| compound | space group | method | net magnetic moment [μB per atom] |
|---|---|---|---|
| cubic CoMoTa₂ | Fm3̄m | PBEsol | 0.2 |